Computed values

We ran r2SCAN on Ag1 La2 Nb1 in #2 (remark: the magnetic order is undecided) and found that its maximum local moment m_max is 0.30 μB, its saturation magnetization is 0.12 T, its magnitude of the spin polarisation P at the Fermi energy is 9 % and its E(lowest non-FM order) − E(FM) is 0.0 meV per magnetic atom.

We ran r2SCAN on Al1 Fe1 V2 in #216 and found that its shear modulus is 93 GPa and its E is 229 GPa.